Calculated properties

Crystal  Space group  Functional  Remark  Result  measured
sodium copper vanadium selenide NaCu2VSe4  P-42m, tetragonal  HSE06  doubtful  mh* (harmonic average over directions) 0.636 m0  -
orthorhombic CaTiO3  -  rigid-ion Morse (force field)  -  bulk modulus B0 183 GPa  bulk modulus = 177 GPa (perovskite, isotropic aggregate)